r2SCAN+rVV10 run on antipolar Pbca polymorph of Hf0.5Zr0.5O2 co-substituted with lanthanum (3.12% of metal sites) and gadolinium (3.12% of metal sites) and compensated by oxygen vacancies (1.56% of oxygen sites), unstressed, disorder represented by a single Hf15Zr15LaGdO63 quasirandom cell finished: Q_Bader(La), mean = 2.12 e, Q_Bader(Hf), mean = 2.72 e, Q_Bader(Zr), mean = 2.69 e, Q_Bader(Gd), mean = 2.21 e, Q_Bader(O), mean = -1.36 e
r2SCAN+rVV10 run on monoclinic (P21/c) HfO2 with La on 12.5% of the cation sites and compensating vacancies on 3.12% of the O sites, with the dopants filling adjacent cation planes in turn, normal to the polar phase's a axis, stress-free, Hf28La4O62 cell finished: Q_Bader(La), mean = 2.14 e, Q_Bader(Hf), mean = 2.71 e, Q_Bader(O), mean = -1.36 e
r2SCAN+rVV10 run on polar orthorhombic (Pca21) HfO2 with La on 6.25% of the cation sites and compensating vacancies on 1.56% of the O sites, clamped to the polar phase's (001) plane at +3% biaxial strain, in its own lowest orientation, one quasi-random Hf30La2O63 cell finished: Q_Bader(La), mean = 2.15 e, Q_Bader(Hf), mean = 2.73 e, Q_Bader(O), mean = -1.37 e